We ran HSE on Ge on Si's site next to P on Si's site in α-quartz SiO2 (space group P3221) (charge 0, spin 1/2, about C1 symmetry, nucleus: O with 1 Si at 1.61 Å and 1 Ge at 1.83 Å, 1.83 Å from the atom with the most spin) (remark: this charge is never the stable one) and found that its oxygen-17 hyperfine interaction tensor eigenvalue closest to zero is -61.1 MHz, its ¹⁷O principal hyperfine coupling constant (middle by magnitude) is -61.9 MHz, its oxygen-17 hyperfine interaction tensor eigenvalue farthest from zero is -154 MHz and its core contribution to the ¹⁷O Fermi contact term is 24.7 MHz. When monoclinic (P21/c) HfO2 with Sr on 3.12% of the cation sites and compensating vacancies on 1.56% of the O sites (clamped to the polar phase's (111) plane at +1% biaxial strain, in its own lowest orientation, one quasi-random Hf31SrO63 cell) is calculated with GGA-PBEsol (remark: not checked against measurements), the shortest pseudocubic lattice parameter is 4.918 angstrom, the intermediate pseudo-cubic cell parameter is 5.085 angstrom and the long-axis lattice parameter of the pseudocubic cell is 5.288 angstrom. When the N–N complex (N_S–N_S) in molybdenite (molybdenum(IV) sulfide) (space group P63/mmc) (2H polytype, at the measured lattice, charge 0, atom: Mo with 2 N at 2.03 Å and 4 S at 2.38 Å, 2.0 Å from the defect) is calculated with HSE06 ΔSCF on r²SCAN geometries (remark: such values missed their lab check, which had only other elements), the Mo 3d BE shift vs. pristine crystal is 0.16 eV. When an isolated system of one neutral nitrogen atom and one neutral indium atom (different orbitals for different spins, lowest state found) is calculated with scalar-relativistic r²SCAN, the net number of unpaired electrons at 0.15 Å is 0.00, the net number of unpaired electrons at 0.2 Å is 0.00, the net number of unpaired electrons at 0.25 Å is 0.00, the net number of unpaired electrons at 0.3 Å is 0.00, the net number of unpaired electrons at 0.35 Å is 0.00 and the net number of unpaired electrons at 0.4 Å is 0.00. When the elementary step AlH3* + CuCl* → AlH3Cl* + Cu* on Al-terminated θ-CuAl2(001) is calculated with harmonic transition-state theory on RPBE//rev-vdW-DF2 (remark: the surface itself rearranges; the saddle is only one stage's, and another may be higher; DFT didn't follow the whole path), the 300 °C reverse rate constant per site at unit coverages, log10(k/s⁻¹) is 9.8. When the gas-phase dissociation ZrF4(SMe2) → ZrF3(SMe2) + F is calculated with r²SCAN-D4//ωB97X-D3(BJ) (remark: not checked against measurements), the BDE at 0 K is 6.70 eV. We ran DLPNO-CCSD(T)/CBS//B3LYP-D4 plus ωB97M-V/SMD solvation with no outer waters and a literature proton hydration energy on the aqueous equilibrium [TaO(OH)3(H2O)2] + H3P2O7⁻ + H⁺ ⇌ [Ta(H2P2O7)(OH)3(H2O)] + 2 H2O (ligand, in any protonation state: pyrophosphate) (remark: not checked against measurements, and ωB97M-V/SMD's mean absolute error on binding constants is 8.1 log units) and found that its logarithmic equilibrium constant log K at 25 °C is 12.7. When the decomposition CH3CH(CH3)O* → CH3CHCH3* + O* over Al-terminated γ-TiAl(110) is calculated with rev-vdW-DF2 (remark: this method missed its lab check), the activation barrier relative to the adsorbed reactant is 0.93 eV. When an isolated system of one neutral sodium atom and one neutral manganese atom (different orbitals for different spins, lowest state found) is calculated with scalar-relativistic MP2 (remark: less sure, as one determinant describes the pair poorly; unlike r2SCAN's), the net number of unpaired electrons at 1.8 Å is 6. We ran r²SCAN+rVV10 on a superlattice of alternating rutile TiO2 and SnO2 layers in the (101) orientation (1:1 cation layers per repeat, no external stress) (remark: not checked against measurements) and found that its ΔE relative to 0.5 TiO2 (rutile) + 0.5 SnO2 (rutile) is 115.2 meV per formula unit. We ran ωB97M-V//r²SCAN+rVV10 on the etch step SOCl2(g) → Cl (on 2 Hf) + SOCl (on 2 Hf and 1 O) (SOCl2 breaking its S-Cl bond) on bare monoclinic HfO2(001) (1.06 nm² cell) (remark: not checked against measurements; the surface is metastable, as it has a lower form) and found that its adsorption energy before reaction (negative if bound) is -1.46 eV and its reaction energy ΔE_r from the isolated reactants to the product is -3.50 eV. We ran PBE0-D3(BJ) on the gas-phase reaction PH2(NCO) → PH + HNCO (remark: not checked against measurements; the products need a change of spin) and found that its enthalpy of activation at 298 K (one step) is 257.2 kJ/mol and its entropy of activation at 298 K and 1 bar (one step) is 2 J/(mol K). When the reaction [C5H7O2]* + Zr(NMe2)4 → NMe2* + [C5H7O2]Zr(NMe2)3* (Zr(NMe2)4 = tetrakis(dimethylamido)zirconium) at a full inhibitor layer of acetylacetone (enol) (bound by Hacac → C5H7O2* + ½ H2; 2.7 per nm²) on clean Cu(111) (1.48 nm² periodic slab, gas held at 10 Pa) is calculated with transition-state theory on rev-vdW-DF2//r²SCAN+rVV10 (remark: not checked against measurements; a product has no bond to the surface, and might desorb; from a constrained structure, not a true saddle; with estimated vibrations), the log10 of the rate constant of the reverse reaction in s⁻¹ at 250 °C is -2.6. When a 6-atom Al cluster on Ir(111) (lowest form found, unreacted with the surface) is calculated with RPBE (remark: the same calculation in r2SCAN+rVV10 missed its lab check; a larger cell may hold a lower, longer shape), the energy to remove one atom from the cluster as an isolated adatom is 0.49 eV. We ran RPBE on Pt grown pseudomorphically on Rh(110) (remark: the same calculation in r2SCAN+rVV10 missed its lab check on wetting) and found that its energy change per atom on transferring metal from its unstrained bulk to monolayer 1 (negative when it wets) is -0.32 eV, its differential formation energy per atom of monolayer 2 (reference: unstrained bulk metal) is -0.06 eV, its differential formation energy per atom of monolayer 3 (reference: unstrained bulk metal) is 0.05 eV, its change in surface free energy from the first ML at 0 K, with the metal chemical potential set to the bulk metal is -0.48 J/m2, its energy released per atom on forming the first monolayer from free gas-phase atoms (positive if exothermic) is 5.15 eV and its first-monolayer subsurface energy relative to the surface overlayer, per atom (negative if burial is favoured) is 0.21 eV. When an N atom (bonded to 1 Hf at 2.20 Å and 5 Ta at 2.25 to 2.40 Å; in the electrode's outer plane) in a stack of monoclinic HfO2(001) between TaN(001) electrodes is calculated with LAK ΔSCF on r²SCAN geometries (remark: atoms' shifts narrowly missed their lab check; one small model of the interface; the stack has a lower, rebuilt form), the E_B(N 1s) relative to E_F, calibrated to one measured peak is 397.88 eV and the N 1s CLS vs. mean BE inside the electrode is 0.24 eV. When the reaction N-SiH2I* + H → N-SiH2* + HI (ligand's removal by a hydrogen atom; following N-H* + SiH2I2 → N-SiH2I* + HI; the grafted Si is bonded to one NH of the surface) on β-Si3N4(0001) with 6.0 NH2 and 6.0 NH per nm² (1.50 nm² cell) is calculated with HSE06-D3(BJ)//r²SCAN+rVV10 (remark: the saddle may be that of another motion), the calculated band gap E_g of the thin slab with surface states at the transition-state geometry is 2.54 eV. We ran rev-vdW-DF2 on RuCl2(CO)3* on Ru(0001) (remark: some starts fell apart, so it may be short-lived) and found that its ΔZPE of adsorption is -0.06 eV, its net Bader charge of the adsorbate is -1.12 e, its adsorption-induced work function shift Δφ for a surface area of 1.02 nm² per adsorbate is 0.42 eV and its wavenumber of the stiffest harmonic adsorbate mode is 2015 cm⁻¹. When Al(CH3)F2(a) → Al(CH3)F(a) + F(a) on the Mo(321) facet is calculated with optB88-vdW//rev-vdW-DF2 (remark: this method puts whole depositions too far uphill), the reaction energy for separately adsorbed reactants and products is -0.13 eV. When Mg on W's site in 2H-WSe2 (space group P63/mmc) is calculated with r²SCAN+rVV10, the Bader charge of the Mg atom in charge state 0 is 1.67 e, the Bader charge of the Mg atom in charge state -1 is 1.67 e and the Bader charge of the Mg atom in charge state -2 is 1.67 e. We ran ωB97X-D3(BJ) on gaseous SbOCl2⁺ (singlet, rearranged, cation of: dichlorooxoantimony) and found that its ZPE correction is 0.144 eV. We ran r²SCAN ΔSCF on r²SCAN+rVV10 geometries on a surface O atom (bonded to Zn, and to Sn of the adsorbate; accepting an H bond from O; 0.5 Å above the adsorbate-free surface's top heavy atom) beside the adsorbed product of the step O-H* + Sn(NMe2)4 → O-Sn(NMe2)3* + HNMe2 on hydroxylated (0001) surface of wurtzite ZnO with 5.6 bridging OH groups per nm² (at a coverage of 0.92/nm²) (remark: its lab check passed, but had no case like this; the slab has an unscreened polarization field; the product may have lower forms) and found that its ΔBE_final(O 1s) vs. substrate peak is 0.02 eV. We ran RPBE//rev-vdW-DF2 on the reaction Mo(C6H6)(NH2)* → Mo(NH2)* + C6H6* on Mo/N-terminated β-Mo2N(001) (remark: DFT didn't follow the whole path) and found that its activation barrier relative to the adsorbed reactant is 0.97 eV. We ran rev-vdW-DF2 on atomic C adsorbed on Ru/Si-terminated CsCl-type RuSi(110) (remark: this method missed its lab check) and found that its E_form using CH4 gas and H2 gas as references is 2.18 eV. When an O atom (neighbours Ga at 1.83 Å (which has 4 O), Ga at 1.86 Å (3 O), Zn at 1.97 Å (4 O); 3.02 Å from the defect) at an O vacancy (charge 0; the missing O was bonded to 1 In, 1 Ga and 1 Zn; nearest metals Zn at 1.3 Å, Ga at 2.0 Å, In at 2.4 Å, Ga at 3.2 Å and Ga at 3.5 Å) in amorphous InGaZnO4 quenched at 270 K/ps is calculated with r²SCAN with a full core hole (remark: such values missed their lab check; a learned potential made the glass), the change in oxygen K-edge X-ray absorption onset energy from that of the same atom without the defect is -0.26 eV and the change in oxygen K-edge X-ray absorption centroid energy from that of the same atom without the defect is 0.12 eV. When interstitial Cr (Cr_i) diffusion in wurtzite aluminium nitride (path: the lowest for long-range travel within one plane, charge 0) is calculated with GGA-PBEsol (remark: a change of spin could lower the barrier; the supercell may bias an open shell's anisotropy; not checked against measurements), the lowest principal component of the activation elastic dipole tensor, transition state minus the orientation average of the ground state (positive if the crystal expands) is 2.7 eV, the middle eigenvalue of ΔP = P_saddle − ⟨P_ground state⟩, with ⟨ ⟩ the average over orientations (positive for lattice expansion) is 5.9 eV and the max. principal value of the migration dipole tensor, transition state minus orientational average of the ground state (> 0 for expansion) is 24.5 eV. When the reaction MoO(OH)Br2* → MoOBr2* + OH* on Si-terminated hexagonal MoSi2(10-11) is calculated with optB88-vdW//rev-vdW-DF2 (remark: the same calculation in rev-vdW-DF2 missed its lab check), the activation barrier relative to the adsorbed reactant is 0.29 eV. When the F–Au complex (F_i–Au_Si) in diamond cubic elemental silicon (charge -1, spin 1/2, about Cs symmetry, nucleus: Si with 4 Si at 2.36 Å, 3.8 Å from the atom with the most spin, mean of 2 alike) is calculated with HSE (remark: sensitive to the k-mesh; rough, as it's sensitive to the k-mesh; the isotropic part lacks core polarization), the ²⁹Si HFC A_xx (principal value of smallest magnitude) is -16.3 MHz, the ²⁹Si A-tensor principal component of second-largest magnitude is -16.8 MHz and the ²⁹Si A-tensor eigenvalue of greatest magnitude is -23.7 MHz. When a Ga atom (neighbours O at 1.89, 1.91, 1.93, 1.98 and 2.08 Å; nearest metal Zn at 2.85 Å; 3.33 Å from the defect) at interstitial H (charge +1; as a hydroxyl; nearest metals Ga at 2.4 Å, Zn at 2.5 Å, In at 2.5 Å, Zn at 2.7 Å and In at 2.7 Å) in amorphous indium gallium zinc oxide with an atomic ratio of In:Ga:Zn = 4:2:3 is calculated with LAK ΔSCF on r²SCAN geometries (remark: not checked against measurements; a learned potential made the glass; without the cell's charged background, about 0.2 eV higher per unit of positive charge), the Ga 2p binding energy relative to the average for gallium in the defect-free film is 0.50 eV. When S on O's site in cubic Sc2O3 (space group Ia-3) is calculated with G₀W₀@r²SCAN + r²SCAN relaxation energies (remark: the host's gap may be too narrow; not converged with the cell's size; not checked against measurements), the trap level E_t − E_v (0/2+) is 2.12 eV. We ran GGA-PBEsol on the step running along the [1-11] direction on the (110) facet of ruthenium monoaluminide (space group Pm-3m) (vicinal model: unreconstructed (5 4 -1), single-height steps, terrace width = 10.9 Å) (remark: such dipoles came out smaller than the few measured ones) and found that its step dipole moment per repeat unit (positive when it reduces the work function) is 0.089 D. We ran HISS on Mo at a substitutional site (Mo_C) in diamond (carbon) (spin magnetic moments of 1 and 2 μB in charge states +1 and 0, respectively) (remark: such values missed their lab check) and found that its E_rel (q = +1, from the q = 0 geometry) is 0.07 eV, its S (q = +1, from the q = 0 geometry) is 1.1, its ħΩ (charge +1, +1/0 configuration coordinate) is 66 meV, its E_rel (q = 0, from the q = +1 geometry) is 0.10 eV, its S (q = 0, from the q = +1 geometry) is 1.3 and its ħΩ (charge 0, +1/0 configuration coordinate) is 80 meV.